[r2SCAN+rVV10] trigonal BiNiTe (space group P3m1, No. 156): field gradient Vzz (Bi) = 29.5 ×10²¹ V/m², field gradient's asymmetry (Bi) = 0.00, quadrupole coupling size (Bi) = 301 MHz, highest NQR line (Bi) = 50.1 MHz, field gradient Vzz (Ni) = 0.69 ×10²¹ V/m², field gradient's asymmetry (Ni) = 0.00
[r2SCAN] tetragonal Mg5Sn4Zn (space group P4/mmm, No. 123): field gradient Vzz (Zn) = 0.57 ×10²¹ V/m², field gradient's asymmetry (Zn) = 0.00, quadrupole coupling size (Zn) = 1.68 MHz, highest NQR line (Zn) = 0.503 MHz
[r2SCAN] Mg3Rh2PdIn3 (space group P-62m): field gradient Vzz (Pd) = 2.16 ×10²¹ V/m², field gradient's asymmetry (Pd) = 0.00, quadrupole coupling size (Pd) = 34.4 MHz, highest NQR line (Pd) = 10.3 MHz, field gradient Vzz (In) = -6.89 ×10²¹ V/m², field gradient's asymmetry (In) = 0.65
[r2SCAN+rVV10] PbO (space group Pmn21): field gradient Vzz (Pb) = -44.7 ×10²¹ V/m², field gradient's asymmetry (Pb) = 0.17, field gradient Vzz (O) = -2.23 ×10²¹ V/m², field gradient's asymmetry (O) = 0.67, quadrupole coupling size (O) = 1.38 MHz, highest NQR line (O) = 0.386 MHz
[r2SCAN] Ba2Pd5P (space group I4mm): field gradient Vzz (Ba) = 15.5 ×10²¹ V/m², field gradient's asymmetry (Ba) = 0.41, quadrupole coupling size (Ba) = 88.2 MHz, highest NQR line (Ba) = 45.4 MHz, field gradient Vzz (P) = -0.25 ×10²¹ V/m², field gradient's asymmetry (P) = 0.00
[r2SCAN] monoclinic As4NiPd3Zr3 (space group Pm, No. 6): field gradient Vzz (Ni) = -2.00 ×10²¹ V/m², field gradient's asymmetry (Ni) = 0.34, quadrupole coupling size (Ni) = 7.84 MHz, highest NQR line (Ni) = 4.00 MHz
[r2SCAN] tetragonal AlPd5V (space group P4/mmm, No. 123): field gradient Vzz (V) = -0.83 ×10²¹ V/m², field gradient's asymmetry (V) = 0.00, quadrupole coupling size (V) = 1.05 MHz, highest NQR line (V) = 0.225 MHz, field gradient Vzz (Al) = -0.54 ×10²¹ V/m², field gradient's asymmetry (Al) = 0.00
[r2SCAN] hexagonal CoIn6Sn2 (space group P-62m, No. 189): field gradient Vzz (Co) = 0.67 ×10²¹ V/m², field gradient's asymmetry (Co) = 0.00, quadrupole coupling size (Co) = 6.76 MHz, highest NQR line (Co) = 1.45 MHz, field gradient Vzz (Sn) = 7.64 ×10²¹ V/m², field gradient's asymmetry (Sn) = 0.00
[r2SCAN] tetragonal Mg2Pt2RhSc5 (space group P4/mbm, No. 127): field gradient Vzz (Mg) = -0.56 ×10²¹ V/m², field gradient's asymmetry (Mg) = 0.22, quadrupole coupling size (Mg) = 2.71 MHz, highest NQR line (Mg) = 0.806 MHz, field gradient Vzz (Rh) = -2.31 ×10²¹ V/m², field gradient's asymmetry (Rh) = 0.00
[r2SCAN+rVV10] trigonal BaBiCl6Cs (space group P-31c, No. 163): field gradient Vzz (Cl) = 8.61 ×10²¹ V/m², field gradient's asymmetry (Cl) = 0.21, quadrupole coupling size (Cl) = 17.0 MHz, highest NQR line (Cl) = 8.57 MHz
[r2SCAN] orthorhombic La3Mg (space group Imm2, No. 44): field gradient Vzz (Mg) = 0.56 ×10²¹ V/m², field gradient's asymmetry (Mg) = 0.69, quadrupole coupling size (Mg) = 2.67 MHz, highest NQR line (Mg) = 0.744 MHz
[r2SCAN] rhombohedral Co2CrNi (space group R-3m, No. 166): field gradient Vzz (Co) = 0.82 ×10²¹ V/m², field gradient's asymmetry (Co) = 0.66, quadrupole coupling size (Co) = 8.35 MHz, highest NQR line (Co) = 1.71 MHz, field gradient Vzz (Ni) = -2.85 ×10²¹ V/m², field gradient's asymmetry (Ni) = 0.16
[r2SCAN] tetragonal BaBi4Ti4O15 (barium bismuth titanate) (space group I4/mmm, No. 139): field gradient Vzz (Ba) = 3.07 ×10²¹ V/m², field gradient's asymmetry (Ba) = 0.00, quadrupole coupling size (Ba) = 17.5 MHz, highest NQR line (Ba) = 8.75 MHz
[r2SCAN+rVV10] Ba2InO3I (space group P4/nmm): field gradient Vzz (In) = 3.22 ×10²¹ V/m², field gradient's asymmetry (In) = 0.00, quadrupole coupling size (In) = 60.2 MHz, highest NQR line (In) = 10.0 MHz, field gradient Vzz (I) = 9.80 ×10²¹ V/m², field gradient's asymmetry (I) = 0.00
[r2SCAN+U] orthorhombic Cl4FeNa2 (space group Pbam, No. 55): field gradient Vzz (Na) = -0.45 ×10²¹ V/m², field gradient's asymmetry (Na) = 0.50, quadrupole coupling size (Na) = 1.14 MHz, highest NQR line (Na) = 0.595 MHz, field gradient Vzz (Fe) = 17.3 ×10²¹ V/m², field gradient's asymmetry (Fe) = 0.09
[r2SCAN] cubic InMg3Pt2 (space group Fd-3m, No. 227): field gradient Vzz (Mg) = -2.88 ×10²¹ V/m², field gradient's asymmetry (Mg) = 0.25, quadrupole coupling size (Mg) = 13.9 MHz, highest NQR line (Mg) = 4.11 MHz, field gradient Vzz (In) = -6.52 ×10²¹ V/m², field gradient's asymmetry (In) = 0.00
[r2SCAN+rVV10] Ag2SnTeSe2 (space group Cmc21): field gradient Vzz (Se) = 29.0 ×10²¹ V/m², field gradient's asymmetry (Se) = 0.08
[r2SCAN] triclinic AlGa2Mg4 (space group P-1, No. 2): field gradient Vzz (Al) = 1.47 ×10²¹ V/m², field gradient's asymmetry (Al) = 0.30, quadrupole coupling size (Al) = 5.21 MHz, highest NQR line (Al) = 1.54 MHz
[r2SCAN] monoclinic As2Bi3Sc6Te (space group C2/m, No. 12): field gradient Vzz (As) = -1.39 ×10²¹ V/m², field gradient's asymmetry (As) = 0.56, quadrupole coupling size (As) = 10.5 MHz, highest NQR line (As) = 5.49 MHz, field gradient Vzz (Te) = 3.25 ×10²¹ V/m², field gradient's asymmetry (Te) = 0.86
[r2SCAN] tetragonal HLaNiSi (space group P4/nmm, No. 129): field gradient Vzz (La) = -0.53 ×10²¹ V/m², field gradient's asymmetry (La) = 0.00, quadrupole coupling size (La) = 2.64 MHz, highest NQR line (La) = 0.566 MHz, field gradient Vzz (Ni) = -0.46 ×10²¹ V/m², field gradient's asymmetry (Ni) = 0.00
[r2SCAN] orthorhombic S6SrY4 (space group Cmcm, No. 63): field gradient Vzz (Sr) = 6.21 ×10²¹ V/m², field gradient's asymmetry (Sr) = 0.32, quadrupole coupling size (Sr) = 45.8 MHz, highest NQR line (Sr) = 7.57 MHz
[r2SCAN+rVV10] triclinic C26H26Cl4P2W (space group P-1, No. 2): field gradient Vzz (W) = -31.5 ×10²¹ V/m², field gradient's asymmetry (W) = 0.12, field gradient Vzz (P) = -7.61 ×10²¹ V/m², field gradient's asymmetry (P) = 0.14
[r2SCAN] rhombohedral BBiHf2 (space group R-3m, No. 166): field gradient Vzz (Hf) = 5.92 ×10²¹ V/m², field gradient's asymmetry (Hf) = 0.00, quadrupole coupling size (Hf) = 482 MHz, highest NQR line (Hf) = 103 MHz, field gradient Vzz (B) = 0.06 ×10²¹ V/m², field gradient's asymmetry (B) = 0.00
[r2SCAN+U] monoclinic FeLi2O8S2: field gradient Vzz (Li) = -0.06 ×10²¹ V/m², field gradient's asymmetry (Li) = 0.39, quadrupole coupling size (Li) = 0.058 MHz, highest NQR line (Li) = 0.030 MHz, field gradient Vzz (Fe) = 19.9 ×10²¹ V/m², field gradient's asymmetry (Fe) = 0.03
[r2SCAN] rhombohedral AuO6Sr4 (space group R-3c, No. 167): field gradient Vzz (O) = 13.2 ×10²¹ V/m², field gradient's asymmetry (O) = 0.14, quadrupole coupling size (O) = 8.15 MHz, highest NQR line (O) = 2.44 MHz
[r2SCAN] CaEuP2O7 (space group P-1): field gradient Vzz (Ca) = -1.77 ×10²¹ V/m², field gradient's asymmetry (Ca) = 0.66, quadrupole coupling size (Ca) = 1.75 MHz, highest NQR line (Ca) = 0.358 MHz, field gradient Vzz (Eu) = -10.3 ×10²¹ V/m², field gradient's asymmetry (Eu) = 0.83
[r2SCAN+U+rVV10] monoclinic C5H11MnNO6 (space group Cc, No. 9): field gradient Vzz (N) = 2.76 ×10²¹ V/m², field gradient's asymmetry (N) = 0.98, quadrupole coupling size (N) = 1.36 MHz, highest NQR line (N) = 1.36 MHz, field gradient Vzz (Mn) = -0.65 ×10²¹ V/m², field gradient's asymmetry (Mn) = 1
[r2SCAN] orthorhombic Ni3Se8V2 (space group Pbam, No. 55): field gradient Vzz (V) = -3.70 ×10²¹ V/m², field gradient's asymmetry (V) = 0.62, quadrupole coupling size (V) = 4.66 MHz, highest NQR line (V) = 0.958 MHz
[r2SCAN] tetragonal Ge4Pd3PtY2 (space group P-4m2, No. 115): field gradient Vzz (Y) = 2.01 ×10²¹ V/m², field gradient's asymmetry (Y) = 0.25
[r2SCAN] rhombohedral Ag2Cl6InLi (space group R3, No. 146): field gradient Vzz (Li) = 0.006 ×10²¹ V/m², field gradient's asymmetry (Li) = 0.00, quadrupole coupling size (Li) = 0.0056 MHz, highest NQR line (Li) = 0.0028 MHz, field gradient Vzz (In) = 0.119 ×10²¹ V/m², field gradient's asymmetry (In) = 0.00
[r2SCAN] Ti5S2 (space group C2/c): field gradient Vzz (S) = 2.62 ×10²¹ V/m², field gradient's asymmetry (S) = 0.49, quadrupole coupling size (S) = 4.40 MHz, highest NQR line (S) = 2.29 MHz
[r2SCAN] hexagonal C2SY4Zn (space group P-6m2, No. 187): field gradient Vzz (S) = 1.88 ×10²¹ V/m², field gradient's asymmetry (S) = 0.00, quadrupole coupling size (S) = 3.16 MHz, highest NQR line (S) = 1.58 MHz